Calculated properties

* amorphous oxide of In and Zn in the atomic ratio 5:1, O atom (neighbours In at 2.12 Å (which has 5 O), In at 2.23 Å (6 O), In at 2.40 Å (6 O), In at 2.43 Å (6 O); 1.73 Å from the defect) at an O vacancy holding one H (charge +1; as H on metal; the missing O was bonded to 4 In; nearest metals In at 2.2 Å, In at 2.3 Å, In at 2.5 Å, In at 2.7 Å and Zn at 2.9 Å): r²SCAN ΔSCF (remark: not checked against measurements; a learned potential made the glass; without the cell's charged background, about 0.2 eV higher per unit of positive charge) E_B(O 1s) − ⟨E_B(O 1s, defect-free film)⟩ 0.10 eV
* clean W(110), reaction C4H7O* + H2O → butanal + OH* at a full inhibitor layer of butanal (bound by butanal → C4H7O* + ½ H2; 4.0 per nm²), 1.48 nm² supercell: rev-vdW-DF2//r²SCAN+rVV10 (remark: r2SCAN+rVV10 missed its lab check on layers' densities and losses; a higher saddle may lie on the way) energy barrier with respect to the adsorbed state 1.39 eV, apparent activation energy relative to the separated reactants 0.76 eV
* bilayer of GaSe-type Ga2SSe (Se-Ga-Ga-S from the bottom) on H-MoTe2 midway between AbA BccB and AbA CaaC stacking, anion positions in capital letters, lowest plane first, strained to remove the lattice mismatch: rev-vdW-DF2 (remark: not checked against measurements; sensitive to the choice of valence shells) energy relative to AbA BccB stacking 19.80 meV per unit cell, vertical distance between the nearest atomic planes of adjacent layers 3.462 Å
* iridium (Fm-3m), osmium replacing iridium at the 60-degree (1/2)⟨110⟩ dislocation, dislocation with b = 1/2⟨110⟩ lying along ⟨110⟩ in the (111) slip plane, defect–image distance 8.1 Å along the line: RPBE on PBEsol geometries (remark: the same calculation in r2SCAN missed its lab check in other metals) defect–dislocation interaction energy, with attraction counted as positive 0.04 eV